Computed values

the yttrium rhenium boride YRe4B4 (space group No. 86) was studied in GGA-PBE, where its theoretical density equals 12.49 g/cm^3, its E_coh equals 7.10 eV atom⁻¹ and its total DOS at the Fermi energy equals 0.43 per eV per atom.

La2Pt3Zn intermetallic (space group No. 194) was studied in r²SCAN, where its net spin moment equals 0.00 Bohr magnetons per atom.

Within r2SCAN+rVV10, the potassium manganese tin oxide KMn2SnO6 (space group No. 40) is found to have a volume of 15.1 Å³ per atom.

Measurements on Co(SCN)2 (C2/m) find a density of 1.955 g/cm³. Co(SCN)2 (space group No. 2) was studied in r2SCAN+rVV10, where its theoretical density equals 2.74 g/cm^3, its formation energy with respect to competing phases equals 356 meV/atom and its E_coh equals 5.04 eV atom⁻¹.

Within r2SCAN+U, the potassium cobalt fluoride K2CoF6 (space group No. 225) is found to have an E_f of -2.42 eV atom⁻¹.

Within r²SCAN, the iron iridium silicide Fe2IrSi (space group No. 129) is found to have a calculated band gap of 0.00 eV.

the sodium bismuth oxide Na3BiO3 (space group No. 160) was studied in GGA-PBE, where its volume equals 16.9 Å³ per atom.

Within HSE, ordered K0.5Na0.5AuO2 (space group No. 10) is found to have a calculated E_g^dir of 3.39 eV.

the indium tantalum fluoride InTaF6 (space group No. 225) was studied in HSE, where its net spin moment equals 0.00 Bohr magnetons per atom.

Within r²SCAN, the europium ruthenium silicide EuRuSi (space group No. 129) is found to have a volume of 20.8 Å³ per atom.

Within HSEsol, the barium silver antimonide Ba2AgSb (space group No. 225) is found to have an E_f of -0.82 eV atom⁻¹.

Within the Bethe-Salpeter equation (on r2SCAN's bands), orthorhombic BaF2 (space group No. 62) is found to have a Bethe-Salpeter binding energy E_b of the first singlet exciton of 1.271 eV, an energy of the first non-dark singlet exciton relative to the lowest singlet of 13 meV and a singlet–triplet energy gap ΔE_ST of 209.9 meV.

CdS2O7 (space group No. 4) was studied in r2SCANh, where its E_f equals -1.43 eV atom⁻¹.

Within r2SCAN+rVV10, NbIBr3 (space group No. 12) is found to have a theoretical density of 4.96 g/cm^3, a formation energy with respect to competing phases of 32 meV/atom and an E_coh of 3.45 eV atom⁻¹.

Within HSE, SiB4S4 (space group No. 82) is found to have a calculated band gap of 2.56 eV.

Within r2SCAN+rVV10, Ag2PbHg2O4 (space group P4/nbm) is found to have a theoretical density of 9.70 g/cm^3, a formation energy with respect to competing phases of 102 meV/atom and an E_coh of 2.94 eV atom⁻¹.

the niobium beryllium silicide NbBeSi (space group No. 129) was studied in GGA-PBE, where its bulk modulus K equals 164 GPa.

Within r2SCAN+U, FeNbO4 (space group I41md) is found to have a highest magnetic moment on any atom of 4.00 μ_B, a μ_0M of 0.00 T and a ferromagnetic stabilization energy relative to the lowest competing magnetic order of -79.3 meV per magnetic atom.

the sodium strontium iron oxide NaSrFe2O6 (space group No. 225) was studied in r²SCAN, where its formation energy with respect to competing phases equals 72 meV/atom.

Lu3Ta2O9(OH) (space group No. 7) was studied in r2SCANh, where its calculated band gap equals 4.90 eV.

AsCl5 (space group No. 166) was studied in r2SCAN+D4, where its net spin moment equals 0.00 Bohr magnetons per atom.

Within r2SCAN+rVV10, the lithium iridium selenide LiIrSe2 (space group No. 164) is found to have a theoretical density of 8.32 g/cm^3, a formation energy with respect to competing phases of 19 meV/atom and an E_coh of 4.40 eV atom⁻¹.

the magnesium cobalt iron oxide MgCoFe4O8 (space group No. 160) was studied in spin-polarised G0W0 from HSE06 (with PBEsol+U's spin-orbit coupling added), where its exchange splitting of the conduction band minimum from G0W0 on top of HSE06 including spin-orbit coupling equals 0.47 eV, its G0W0(HSE06) quasiparticle gap including SOC equals 2.69 eV and its separation between the CBM and the lowest empty d state in spin-orbit-corrected one-shot GW starting from HSE06 equals 0.00 eV.

the rubidium magnesium vanadium fluoride Rb2MgVF6 (space group No. 51) was studied in r²SCAN, where its calculated band gap equals 2.48 eV.